First-principles data

hexagonal La2O3(0001) hydroxylated to 10.0 OH groups/nm², O atom (bonded to H and C, and to La of the surface; donating an H bond to O) of intact adsorbed MeOH, coverage 0.83 per nm² by PBEsol ΔSCF on r2SCAN+rVV10 geometries (remark: its lab check passed, but had no case like this; one of several forms of this termination; the surface is metastable, as it has a lower form; a bond of the surface opens; a little less sure, as it converged slowly) -> O 1s binding energy (referenced to the vacuum level of the adsorbate-free surface, calibrated to one measured line) 536.39 eV